{"formula": "Al8SbAs7", "sg": "F-43m", "case": "Ir on Al's site, an ordered alloy, on the 16e site with 3 As + 1 Sb neighbours at a mean 2.49 Å", "xc": "DFT (r2SCAN)", "d_min(Ir–As), q = +2 [angstrom]": 2.40, "displacement of Ir from the lattice site in charge state +2 [angstrom]": 0.06, "d_min(Ir–As), q = +1 [angstrom]": 2.41, "displacement of Ir from the lattice site in charge state +1 [angstrom]": 0.08, "d_min(Ir–As), q = -1 [angstrom]": 2.42, "displacement of Ir from the lattice site in charge state -1 [angstrom]": 0.19}
{"formula": "ordered Ga0.875Al0.125As", "sg": "F-43m, no. 216", "case": "Ir incorporated on the Ga sublattice, ordered alloy, Wyckoff position 4a, coordinated by 4 As at an average distance of 2.46 Å", "xc": "DFT (r2SCAN)", "d_min(Ir–As), q = +2 [angstrom]": 2.38, "displacement of Ir from the lattice site in charge state +2 [angstrom]": 0.05, "d_min(Ir–As), q = +1 [angstrom]": 2.39, "displacement of Ir from the lattice site in charge state +1 [angstrom]": 0.01, "d_min(Ir–As), q = 0 [angstrom]": 2.38, "displacement of Ir from the lattice site in charge state 0 [angstrom]": 0.14}
{"formula": "InAl3As4", "sg": "P-43m", "case": "Ir on Al's site, an ordered alloy", "xc": "DFT (r2SCAN)", "remark": "this charge state isn't settled", "d_min(Ir–As), q = 0 [angstrom]": 2.41, "displacement of Ir from the lattice site in charge state 0 [angstrom]": 0.10, "d_min(Ir–As), q = -1 [angstrom]": 2.42, "displacement of Ir from the lattice site in charge state -1 [angstrom]": 0.15, "d_min(Ir–As), q = -2 [angstrom]": 2.42, "displacement of Ir from the lattice site in charge state -2 [angstrom]": 0.13}